Simulation summary

Compound, Symmetry, System, Method, Remark, Result
Nb2CN(10-10) slab, R-3m, 3.6 Å film, PBEsol, -, average nearest-neighbor distance 2.053 Å; extent of the slab's atomic coordinates along the surface normal 2.236 Å; smallest interatomic separation 1.990 Å
CdHgAsI, R3m, "(11-20) surface, 8.9 Å film", LDA, -, average nearest-neighbor distance 2.605 Å; extent of the slab's atomic coordinates along the surface normal 7.504 Å; smallest interatomic separation 2.504 Å
marcasite-type FeSe2, Pnnm, "(010) surface, 14.5 Å film", PBE, doubtful, average nearest-neighbor distance 2.337 Å; extent of the slab's atomic coordinates along the surface normal 13.18 Å; smallest interatomic separation 2.253 Å
Ga2SeS, R3m, "atomically thin sheet, 2 layers", PBE+D3(BJ), -, average nearest-neighbor distance 2.419 Å; thickness t measured between outermost atomic centres 12.57 Å; average spacing between neighboring layers 7.825 Å
NbNi2In, P4/mmm, "(110) surface, 6.6 Å film", PBEsol, -, average nearest-neighbor distance 2.541 Å; extent of the slab's atomic coordinates along the surface normal 4.799 Å; smallest interatomic separation 2.417 Å
Sc3InN4(0 1 0) slab, P2_1/m, 8.1 Å film, PBE, -, average nearest-neighbor distance 2.140 Å; extent of the slab's atomic coordinates along the surface normal 6.564 Å; smallest interatomic separation 2.042 Å
W2MoGeSi5(0 1 0) slab, Cm, 9.1 Å film, PBEsol, -, average nearest-neighbor distance 2.531 Å; extent of the slab's atomic coordinates along the surface normal 7.329 Å; smallest interatomic separation 2.480 Å
ScMo2Ga4(1 0 1) slab, I4/mmm, 4.1 Å film, PBEsol, -, average nearest-neighbor distance 2.576 Å; extent of the slab's atomic coordinates along the surface normal 2.541 Å; smallest interatomic separation 2.247 Å
Ni2GeSi, -, "(100) film, about 9 Å thick, with Pt for the outermost Ge", PBEsol, -, average nearest-neighbor distance 2.308 Å; thickness t measured between outermost atomic centres 7.681 Å; distance from a substituent to the closest unsubstituted atom of the slab 2.423 Å
CaBe2Ge2(1 0 0) slab, P4/nmm, 8.1 Å film, PBE, -, average nearest-neighbor distance 2.467 Å; extent of the slab's atomic coordinates along the surface normal 6.404 Å; smallest interatomic separation 2.276 Å
L11 NiCu(10-10) slab, R-3m, 5.8 Å film, PBE, -, average nearest-neighbor distance 2.451 Å; extent of the slab's atomic coordinates along the surface normal 4.885 Å; smallest interatomic separation 2.382 Å
Re2Cr, P-3m1, "(0001) surface, 19.7 Å film", PBE, doubtful, average nearest-neighbor distance 2.613 Å; extent of the slab's atomic coordinates along the surface normal 17.18 Å; smallest interatomic separation 2.565 Å
rock-salt RbF, Fm-3m, "(001) surface, 17.2 Å film", PBE, -, average nearest-neighbor distance 2.844 Å; extent of the slab's atomic coordinates along the surface normal 14.36 Å; smallest interatomic separation 2.819 Å
Ni(0 0 1) slab, -, 15.6 Å film, PBEsol, -, average nearest-neighbor distance 2.430 Å; extent of the slab's atomic coordinates along the surface normal 13.77 Å; smallest interatomic separation 2.406 Å
Sc3In2N5, C2/m, "(100) surface, 4.6 Å film", PBEsol, -, average nearest-neighbor distance 2.120 Å; extent of the slab's atomic coordinates along the surface normal 3.506 Å; smallest interatomic separation 2.028 Å
alpha-LiAlO2(11-20) slab, -, 8.5 Å film, PBE, -, average nearest-neighbor distance 1.890 Å; extent of the slab's atomic coordinates along the surface normal 7.100 Å; smallest interatomic separation 1.776 Å